DFT results

LAK predicts that hexagonal Ni2Ge (nickel germanide) (P63/mmc) (remark: doubtful: it includes the strain energy of another functional's geometry) has an E_form of -0.15 eV/atom. Measurements on Ni2Ge (Pnma) find a formation enthalpy of -26.3 kcal/mol, or -0.38 eV/atom (298 K). GW (G₀W₀@PBE) gives tetragonal K2ClBr (P4/mmm) (at 3 GPa) a theoretical smallest valence-to-conduction band gap at the same k-point of 7.596 eV.